GdPtGa₂ [No. 63] was studied in DFT-r2SCAN, where its γ (most stable face and termination) equals 1.23 J/m².